First-principles data

[LAK on r²SCAN geometries] amorphous ternary oxide containing gallium and zinc in a mole ratio of 1 to 1, O atom (bonded to 2 Ga and 1 Zn; 2.01 Å from the defect) at interstitial H (charge +1; as a hydroxyl; nearest metals Zn at 2.4 Å, Zn at 2.5 Å, Zn at 2.5 Å, Ga at 3.0 Å and Zn at 3.0 Å) (remark: such values missed their lab check; a learned potential made the glass): NQCC C_Q for ¹⁷O = -3.34 MHz
[r²SCAN+rVV10//rev-vdW-DF2] elementary step MoO₂Br₂* → MoOBr₂* + O* on NH-covered Mo(321) with 12.6 preadsorbed NH per nm², 1.11 nm² of surface per periodic cell (remark: the same calculation in rev-vdW-DF2 missed its lab check on clean surfaces' barriers; it may split as it lands; a ligand has nearly left the adsorbed molecule; the barrier may be far too high, as the top wasn't joined to the reactant; no saddle, as the path falls straight to the products): barrier along the proposed path, relative to the adsorbed reactant = 0.75 eV
[r²SCAN+rVV10//rev-vdW-DF2] CH₂OH* → HCHO* + H* on the Al-terminated Ni₂Al₃(101̄1) surface (remark: the same calculation in rev-vdW-DF2 missed its lab check): barrier height from the adsorbed reactant to the transition state = 0.74 eV
[r²SCAN+rVV10] a shorted capacitor of polar (Pca21) Hf0.5Zr0.5O2 (111) between Ir(111) electrodes, 6 cation planes thick, ordered alloy, fcc Ir strained to fit the film, abrupt single-domain model, polarization counted from cubic fluorite, with 1/2 O removed and 1/2 F added for each outermost cation at its top interface, polarized toward the top interface, at the interface that the polarization points away from (remark: not checked against measurements): 2D density of Zr(film)···Ir(electrode) close contacts = 13.3 per nm², smallest interatomic separation between film-side Zr and electrode-side Ir = 3.03 angstrom, mean interfacial bond length between film Zr and electrode Ir = 3.39 angstrom
[r²SCAN on HSE06 geometries] GaN, Rhᵢ defect, charge 0, spin 1/2, about C1 symmetry, nucleus: Ga with 3 N at 1.87 to 2.23 Å and 1 Rh at 2.21 Å, 2.21 Å from the atom with the most spin: ⁶⁹Ga quadrupolar coupling constant CQ = 76.4 MHz, Voronoi spin population of the atom = 0.006 electrons
[HSE] O dangling bond (backed by one Si) with added H near the interface of SiO2 on Si(001) under 1.5% biaxial compression, in the amorphous SiO₂, 5.4 Å away from interface 1 (remark: one site in one model; a nearby site is lower; a lower state of another sort isn't counted; a lower structure may be missing; this method missed its lab check): E_bind(H) referenced to H interstitial 5.6 Å deep in a-SiO₂, EF = EV of Si, positive for binding = 3.58 eV, Eb (>0 bound) vs. interstitial H at 5.6 Å in a-SiO₂, EF at Si mid-gap = 3.58 eV, binding energy of H relative to an interstitial H 5.6 Å into the amorphous SiO₂, EF at the conduction-band minimum of Si (positive = bound) = 3.58 eV
[CCSD(T)//ωB97X-D3(BJ)] the gas-phase dissociation PMe2(tBu) → PMe2 + tBu (remark: not checked against measurements): bond cleavage energy at 0 K = 2.88 eV
[GGA-PBEsol] OsSi (Pm3̄m, cubic), randomly distributed Os_Si substitutional defects, defect site fraction 6.1/100 overall, 12% on Si sites, spin-polarized with FM initial guess (remark: relaxed without spin): minimum Si–Si nearest-neighbor distance = 2.69 angstrom, closest Si···Os contact = 2.30 angstrom, minimum Os–Os nearest-neighbor distance = 2.45 angstrom
[GGA-PBEsol] vanadium adatom on rhodium (111): closest Rh separation at the energetically most favourable adsorption site = 2.21 angstrom, vertical adatom height in the most favourable adsorption site, referenced to the clean surface's outermost atom = 1.56 angstrom, net Bader charge at the lowest-energy adsorption site = 0.94 e, adatom spin moment magnitude (Hirshfeld) at the preferred adsorption site = 0.00 μ_B, energy cost of moving from the fcc to the hcp hollow = -0.224 eV
[PBEsol ΔSCF on r²SCAN+rVV10 geometries] 0.5 ML O(3-fold hollow)/W(110)-(2×1), F atom (in F5Mo; bonded to Mo; F-Mo 1.82 Å) of reacted MoF6 (split into F5Mo (on O and W) and F (on W)), surface coverage 0.88 nm⁻² (remark: its lab check passed, but had no case like this; other products may be lower): binding energy of the F 1s photoemission line (zero at the Fermi level, calibrated using one measured line) = 684.50 eV
[PBEsol at r²SCAN's lattice] zinc blende Si₀.₅Ge₀.₅, Fᵢ–P(Si) complex, an ordered alloy, charge 0, Cs symmetry, local vibrational mode: the 3rd highest of 7, in a phonon gap (remark: its lab check passed, but had no case like this): harmonic frequency calculated in the 64-atom host supercell with one k-point = 321 cm⁻¹
[HSE06 on r²SCAN geometries] amorphous 2:1:2 indium-gallium-zinc oxide, In atom (bonded to 6 O; 2.61 Å from the defect) at interstitial H (charge -1; as a hydroxyl; nearest metals Zn at 2.6 Å, In at 2.6 Å, In at 2.9 Å, In at 2.9 Å and In at 3.0 Å) (remark: such values missed their lab check, which had only other elements; a learned potential made the glass; it may ionize in a larger cell; metals trap two of the electrons, and in HSE06 such forms are almost never as stable as charge +1): C_Q(¹¹⁵In) = -96 MHz
[rev-vdW-DF2//r²SCAN+rVV10] fluorinated monoclinic ZrO₂(1̄11) (F: 18.0 nm⁻²), etch step *ZrF4 + HF(g) → *ZrF4-F + H (on 1 O) (HF splitting its H-F bond), before the step the site Zr has bonds of 1.97, 1.99 and 2.24 (to O) and 2.02, 2.07, 2.16 and 2.36 Å (to F), 1.33 nm² slab cell (remark: not checked against measurements; an adsorbed atom ends beneath the surface; other bonds change too; the surface is metastable, as it has a lower form): reaction energy of the same dissociation, from separated reactants to the lowest product found (bonding may differ from the equation) = 0.15 eV
[PBEsol on HSE06 geometries] tetragonal GeO₂, V(O)–Al(Ge) complex, charge 0, spin 1/2, about C2v symmetry, nucleus: Ge with 6 O at 1.86 to 1.93 Å, 3.41 Å from the atom with the most spin (remark: this charge is never the stable one): ⁷³Ge NQCC (eQV_zz/h) = 12.6 MHz, Voronoi spin population of the atom = 0.021 electrons
[DD-PBE0 on HSE06 geometries] monoclinic HfO2 (P21/c), Zr on Hf's site next to interstitial N, charge 0, spin 1/2, about C1 symmetry, nucleus: Hf with 7 O at 2.09 to 2.29 Å and 1 N at 2.18 Å, 2.18 Å from the atom with the most spin (remark: this charge is never the stable one; the isotropic part lacks core polarization): isotropic hyperfine coupling constant of ¹⁷⁷Hf = -9.94 MHz, dipolar ¹⁷⁷Hf hyperfine coupling constant T (A∥ = a_iso + 2T) = 0.74 MHz
[LAK on r²SCAN geometries] amorphous Ga-Zn oxide (Ga:Zn = 1:5), Zn atom (neighbours O at 1.97, 2.01 and 2.07 Å; H at 1.62 Å; nearest metal Zn at 2.82 Å; 1.62 Å from the defect) at interstitial H (charge -1; as H on metal; nearest metals Zn at 1.6 Å, Zn at 1.7 Å, Zn at 2.5 Å, Zn at 3.0 Å and Ga at 3.0 Å) (remark: such values missed their lab check; a learned potential made the glass; usually not the lowest form at this charge; includes a lasting rearrangement of the glass): ⁶⁷Zn NQCC (C_Q) = -17.3 MHz, η (EFG) = 0.73
[ωB97M-V/SMD//B3LYP-D4 with 12 explicit outer waters] complex formation step C₂H₃N₃ + [Ir(H₂O)₆]³⁺ ⇌ [Ir(C₂H₃N₃)(H₂O)₅]³⁺ + H₂O in aqueous medium, ligand, in any protonation state: 1,2,4-triazole (remark: this method missed its lab check; the method's mean absolute error on like measurements is 2.5 log units): log stability constant (log₁₀ K) at 25 °C = 11.2, standard Gibbs energy of reaction (ΔrG°) at 25 °C = -63.9 kJ mol⁻¹
[optB86b-vdW on r²SCAN geometries] AlTi₂N (P6₃/mmc, hexagonal), iron diffusion by exchange with a vacancy, Al-site substitutional–vacancy pair, vacancy also on the Al site (remark: not checked against measurements): solute–vacancy binding energy (positive = attractive) = -0.05 eV
[HSE06 on r²SCAN geometries] a-InGaZnO₄ (cooling rate 3 K/ps), O atom (bonded to 2 Ga and 1 Zn; 3.14 Å from the defect) at an O vacancy holding one H (charge -1; as H on metal; the missing O was bonded to 1 In, 1 Ga and 1 Zn; nearest metals Zn at 1.7 Å, In at 2.0 Å, Ga at 2.6 Å, Ga at 3.4 Å and Ga at 3.6 Å) (remark: such values missed their lab check; a learned potential made the glass; metals trap two of the electrons, and in HSE06 such forms are almost never as stable as charge +1; the sign means little, as η is near 1): NQCC C_Q for ¹⁷O = -4.53 MHz
[PBEsol ΔSCF on r²SCAN+rVV10 geometries] clean InAs(110) surface, C atom (in CH3O; bonded to 3 H and O) of the adsorbed product of the step MeOH → OMe* + H* (MeOH dissociates at a bond to H), surface coverage 0.64 nm⁻² (remark: not checked against measurements; the product may have lower forms): C 1s CLS (reference: C bonded to 3 H and O in gas-phase MeOH) = -2.51 eV
[RPBE//rev-vdW-DF2] H₂ adsorbed on O-precovered Ir(211) with 9.1 O atoms per nm², 1.09 nm² of surface per periodic cell (remark: the same calculation in rev-vdW-DF2 missed its lab check on clean surfaces; a pose with a barely broken bond is lower; an adsorbed state may be short-lived; the layer has a lower arrangement that the search missed; the search may have missed a lower arrangement of the layer): surface binding energy of the adsorbate, Eb (negative if bound) = 0.02 eV
[G0W0@ωB97X-D3(BJ)//ωB97X-D3(BJ)] gaseous IrO, name: iridium monoxide (remark: not checked against measurements; a ground state's spin is unsure): binding energy of occupied level 7, counted from the highest, with levels of like energy grouped = 14.3 eV, binding energy of occupied level 8, counted from the highest, with levels of like energy grouped = 14.7 eV, binding energy of occupied level 9, counted from the highest, with levels of like energy grouped = 27.9 eV, binding energy of occupied level 10, counted from the highest, with levels of like energy grouped = 29.5 eV
[r²SCAN] amorphous ternary oxide containing indium and gallium in a mole ratio of 1 to 1, Ga atom (bonded to 4 O; to 5 O without the defect; 3.35 Å from the defect) at interstitial H (charge -1; as H on metal; nearest metals In at 1.8 Å, In at 2.1 Å, In at 3.1 Å, Ga at 3.3 Å and Ga at 3.3 Å) (remark: not checked against measurements; a learned potential made the glass; usually not the lowest form at this charge; includes a lasting rearrangement of the glass; without the cell's charged background, about 0.2 eV higher per unit of positive charge; with the core hole its sign may differ): initial-state Ga 1s core-level shift (CLS) from the mean Ga binding energy in the defect-free film = -0.19 eV, initial-state Ga 1s core-level binding energy shift relative to the same atom in the defect-free structure = 0.04 eV
[r²SCAN+rVV10] tetragonal SrTiO₃(001) with a TiO₂ top layer, initially bare, after 2.5 HCl per nm² are adsorbed, simulation cell with a 1.21 nm² cross-section parallel to the surface: avg. Bader partial charge, added H on 1 O = 0.59 e, mean H-O bond length for added H bonded to 1 O = 0.971 angstrom
[HSE] O vacancy with 2 H atoms added near the interface between Al₂O₃ and Al₀.₂₅Ga₀.₇₅N(0001), 0.8 Å from the Ga-face Al₀.₂₅Ga₀.₇₅N (0001) interface (interface 1) into the amorphous Al₂O₃ (remark: one site in one model; the passivant doesn't stay bonded at the defect; its depth differs with its charge): total spin moment in charge state +3 = 1 μ_B, largest atomic Hirshfeld spin population, on Ga, charge state +3 = 0.43 μ_B
[LAK on r²SCAN geometries] amorphous 1:1:4 indium-gallium-zinc oxide, O atom (of those within 4 Å) whose 1s level changes most at an O vacancy (charge +2) (remark: such values missed their lab check; a learned potential made the glass; some sites include a lasting rearrangement of the glass): mean abs(C_Q) of ¹⁷O over 4 sites coordinated by 4 Zn = 1.63 MHz
[HSE] an adatom of F on free-standing monolayer MoS2 (2H) under 2% biaxial tension (remark: not checked against measurements): binding energy of the free neutral atom to the sheet (positive if bound) = 1.07 eV
[GGA-PBEsol] NH₂/NH-terminated β-Si₃N₄(0001) (6.0 NH₂ nm⁻², 6.0 NH nm⁻²), band of the bend of CH bonded to two C (mixed with the skeletal bend at C bonded to two C and Si; the 8th highest in wavenumber of 9 such; one mode per cell) at the reacting site after the step N-H* + SiPh(OMe)3 → N-SiPh(OMe)2* + MeOH, cell covering 1.5 square nanometres (remark: such values missed their lab check in r2SCAN+rVV10; the product may have lower forms): harmonic vibrational wavenumber ν̃ = 729 cm⁻¹
[HISS] Si dangling bond backed by N_2O, with added F, in the interface region of Si₂N₂O on a Si(001) substrate, in the amorphous Si₂N₂O, 3.5 Å away from interface 1 (remark: one site in one model; the site was built around H, so may be tight; a lower structure may be missing; not checked against measurements): passivation reaction energy ΔEr (products minus reactants, F₂ molecules as the atom reservoir, EF at mid-gap of Si) = -6.10 eV, energy change on passivation by HF, giving off 1/2 H₂, with the Fermi level at the centre of the silicon band gap (negative if energy is released) = -3.06 eV
[DD-PBE0 on HSE06 geometries] AlN, Zr(Al) defect, charge 0, spin 1/2, about Cs symmetry, nucleus: Al with 4 N at 1.85 to 1.90 Å, 3.25 Å from the atom with the most spin, mean of 2 alike: ²⁷Al CQ = 2.42 MHz, Voronoi spin population of the atom = 0.010 electrons
[HSE06 on r²SCAN geometries] amorphous 1:1:2 indium-gallium-zinc oxide, O atom (neighbours Zn at 2.04 Å (which has 5 O), Zn at 2.06 Å (4 O), In at 2.08 Å (4 O), In at 2.33 Å (6 O); 2.31 Å from the defect) at an O vacancy with one H 4.3 Å away (charge 0; as H on metal; the missing O was bonded to 2 In and 2 Zn; the metals nearest to the vacant site are Zn at 1.9 Å, In at 2.1 Å, Zn at 2.2 Å, Zn at 2.6 Å and Zn at 3.2 Å) (remark: a learned potential made the glass; it may ionize in a larger cell; this form is never the stable one in HSE06): atomic s spin population ρs in the PAW sphere = 0.005 electrons, l = 1 projected spin population in the atom's PAW augmentation sphere = 0.049 electrons
[ωB97M-V/C-PCM//B3LYP-D4] Si–N bond cleavage in Si(CH₃)(NH₂)₂-NHSiH₃ (SiCN cluster model) by HF with H₃PO₄ in aqueous solution, explicit solvation by 3 extra waters, 1 molar etchant in preassociated form, associative channel (remark: this method missed its lab check; in ωB97M-V/SMD it lies below a neighboring minimum, so is no barrier from that side): Gibbs free energy of the second transition state (H transfer) relative to the separated reactants at 25 °C = -23.0 kJ mol⁻¹